- θ-aluminium oxide [C2/m, No. 12], N_O-N_O pair, charge +1, spin 1/2, on the O site with 3 Al at a mean 1.79 Å and the O site with 3 Al at a mean 1.79 Å, about C2h symmetry, nucleus: Al with 3 O at 1.73 to 1.76 Å and 1 N at 1.99 Å, 1.99 Å from the atom with the most spin, mean of 4 alike: hybrid DFT (HSE06) (remark: this charge is never the stable one) e²qQ/h of ²⁷Al 13.2 MHz, η_EFG 0.65, site spin magnetisation (Voronoi-cell integration) 0.031 electrons, atomic s spin population ρs (PAW sphere) 0.005 electrons, integrated p spin density inside the atomic PAW sphere 0.015 electrons, d-orbital spin population in the atom's PAW sphere 0.006 electrons